Simulation summary

- aluminium nitride, pair made of a Si atom occupying an Al lattice site and a vacant N site (Si(Al)–Va(N)), charge -1, spin 1/2, about Cs symmetry, nucleus: Al with 4 N at 1.86 to 1.90 Å, 5.24 Å from the atom with the most spin, mean of 2 alike: DD-PBE0 on HSE06 geometries (remark: the isotropic part lacks core polarization) ²⁷Al Fermi contact coupling A_iso 28.5 MHz, ²⁷Al anisotropic hyperfine constant b (A∥ = a + 2b) 1.72 MHz
- α-aluminum(III) oxide, pair made of a Hf atom occupying an Al lattice site and an O self-interstitial (Hf(Al)–O(i)), charge 0, spin 1/2, about C1 symmetry, nucleus: Al with 6 O at 1.83 to 2.03 Å, 1.91 Å from the atom with the most spin: DFT-HSE06 (remark: this charge is never the stable one; the isotropic part lacks core polarization) ²⁷Al Fermi contact coupling A_iso -11.9 MHz, ²⁷Al anisotropic hyperfine constant b (A∥ = a + 2b) 0.86 MHz